Computed values

[r²SCAN+rVV10] HfCl4 on a (2×2)-O overlayer at fcc hollows on Pt(111), θ_O = 1/4 ML, adsorbed without dissociation, 0.94/nm² (remark: a bond of the surface opens): adsorption-induced deformation energy of the surface = 2.45 eV, molecular deformation energy on adsorption = 2.31 eV, ΔE_int of the deformed adsorbate and slab = -6.84 eV, nonlocal dispersion contribution to the adsorption energy = -0.79 eV, change in zero-point vibrational energy on adsorption = 0.03 eV, highest harmonic ν̃ of the adsorbate = 383 cm^-1
[r²SCAN+rVV10] Br2-adsorbed hydroxylated m-ZrO2 (-111) surface, 4.5 bridging OH groups/nm², adsorbed without dissociation, 0.75/nm² (remark: a bond of the surface opens): adsorption-induced deformation energy of the surface = 0.41 eV, molecular deformation energy on adsorption = 0.12 eV, ΔE_int of the deformed adsorbate and slab = -1.40 eV, nonlocal dispersion contribution to the adsorption energy = -0.22 eV, change in zero-point vibrational energy on adsorption = 0.02 eV, highest harmonic ν̃ of the adsorbate = 251 cm^-1
[r²SCAN+rVV10] Ge(OMe)4 adsorbed on α-cristobalite SiO2(101) with 4.9 single silanols per nm², adsorbed without dissociation, 0.61/nm²: adsorption-induced deformation energy of the surface = 0.35 eV, molecular deformation energy on adsorption = 0.08 eV, ΔE_int of the deformed adsorbate and slab = -1.56 eV, nonlocal dispersion contribution to the adsorption energy = -0.41 eV
[r²SCAN+rVV10] benzotriazole adsorbed on bare monoclinic WO3(001), adsorbed without dissociation, 0.92/nm²: adsorption-induced deformation energy of the surface = 0.27 eV, molecular deformation energy on adsorption = 0.06 eV, ΔE_int of the deformed adsorbate and slab = -1.85 eV, nonlocal dispersion contribution to the adsorption energy = -0.39 eV
[r²SCAN+rVV10] NMe3 adsorbed on β-Si3N4(0001) with 6.0 F and 6.0 NH per nm², adsorbed without dissociation, 0.67/nm²: adsorption-induced deformation energy of the surface = 0.02 eV, molecular deformation energy on adsorption = 0.01 eV, ΔE_int of the deformed adsorbate and slab = -0.57 eV, nonlocal dispersion contribution to the adsorption energy = -0.27 eV
[r²SCAN+rVV10] atomic H adsorbed on θ-TaN(0001), with a full layer of NH in the places of the next N, adsorbate surface density 1.12 × 10¹⁸ m⁻² (remark: an idealized termination): adsorption-induced deformation energy of the surface = 0.14 eV, ΔE_int of the deformed adsorbate and slab = -2.60 eV, nonlocal dispersion contribution to the adsorption energy = -0.05 eV, change in zero-point vibrational energy on adsorption = 0.32 eV, highest harmonic ν̃ of the adsorbate = 2138 cm^-1
[r²SCAN+rVV10] Pt(MeCp)Me3 adsorbed on Si(110), with one H on each top Si atom, adsorbed without dissociation, 0.80/nm²: adsorption-induced deformation energy of the surface = 0.00 eV, molecular deformation energy on adsorption = 0.00 eV, ΔE_int of the deformed adsorbate and slab = -0.46 eV, nonlocal dispersion contribution to the adsorption energy = -0.37 eV
[r²SCAN+rVV10] Si2Cl6 adsorbed on Mo(110), with half a layer of O in threefold hollows (2×1), coverage 0.89 per nm², intact (remark: at best metastable, as a reacted form is lower in r2SCAN+rVV10): adsorption-induced deformation energy of the surface = 0.01 eV, molecular deformation energy on adsorption = 0.10 eV, ΔE_int of the deformed adsorbate and slab = -0.91 eV, nonlocal dispersion contribution to the adsorption energy = -0.66 eV
[r²SCAN+rVV10] (benzene)(1,3-cyclohexadiene)ruthenium adsorbed on bare Cu(111), coverage 1.14 per nm², intact: adsorption-induced deformation energy of the surface = 0.02 eV, molecular deformation energy on adsorption = 0.02 eV, ΔE_int of the deformed adsorbate and slab = -0.98 eV, nonlocal dispersion contribution to the adsorption energy = -0.64 eV
[r²SCAN+rVV10] EtI adsorbed on amorphous HfO2 with 6.7 OH per nm², coverage 0.84 per nm², intact (remark: one small patch, and a learned potential made the glass): adsorption-induced deformation energy of the surface = 0.05 eV, molecular deformation energy on adsorption = 0.00 eV, ΔE_int of the deformed adsorbate and slab = -0.89 eV, nonlocal dispersion contribution to the adsorption energy = -0.42 eV
[r²SCAN+rVV10] SiCl4 on GaN(10-10) where each outermost Ga holds one OH and each outermost N holds one H, adsorbed without dissociation, 1.01/nm² (remark: at best metastable, as a reacted form is lower in r2SCAN+rVV10): adsorption-induced deformation energy of the surface = 1.10 eV, molecular deformation energy on adsorption = 3.22 eV, ΔE_int of the deformed adsorbate and slab = -5.06 eV, nonlocal dispersion contribution to the adsorption energy = -0.50 eV, change in zero-point vibrational energy on adsorption = 0.01 eV, highest harmonic ν̃ of the adsorbate = 495 cm^-1
[r²SCAN+rVV10] benzene adsorbed on bare Ru(0001), adsorbed without dissociation, 0.99/nm²: adsorption-induced deformation energy of the surface = 0.17 eV, molecular deformation energy on adsorption = 1.01 eV, ΔE_int of the deformed adsorbate and slab = -3.95 eV, nonlocal dispersion contribution to the adsorption energy = -0.75 eV
[r²SCAN+rVV10] clean NiAl(110) with adsorbed TaCl5, adsorbed without dissociation, 1.08/nm²: adsorption-induced deformation energy of the surface = 0.23 eV, molecular deformation energy on adsorption = 2.37 eV, ΔE_int of the deformed adsorbate and slab = -4.35 eV, nonlocal dispersion contribution to the adsorption energy = -0.68 eV, change in zero-point vibrational energy on adsorption = 0.00 eV, highest harmonic ν̃ of the adsorbate = 336 cm^-1
[r²SCAN+rVV10] SiMe3(NHSiMe3) adsorbed on fluorinated α-Al2O3(0001), with 15.3 bridging F per nm², adsorbed without dissociation, 0.73/nm²: adsorption-induced deformation energy of the surface = 0.00 eV, molecular deformation energy on adsorption = 0.02 eV, ΔE_int of the deformed adsorbate and slab = -0.47 eV, nonlocal dispersion contribution to the adsorption energy = -0.39 eV
[r²SCAN+rVV10] Ti(OMe)4 adsorbed on bare TiN(100), adsorbed without dissociation, 0.86/nm²: adsorption-induced deformation energy of the surface = 0.76 eV, molecular deformation energy on adsorption = 2.94 eV, ΔE_int of the deformed adsorbate and slab = -8.02 eV, nonlocal dispersion contribution to the adsorption energy = -0.92 eV
[r²SCAN+rVV10] AlMe3 adsorbed on hydroxylated MgO(111), with 13.1 bridging OH per nm², adsorbed without dissociation, 1.09/nm²: adsorption-induced deformation energy of the surface = 0.70 eV, molecular deformation energy on adsorption = 0.73 eV, ΔE_int of the deformed adsorbate and slab = -3.13 eV, nonlocal dispersion contribution to the adsorption energy = -0.35 eV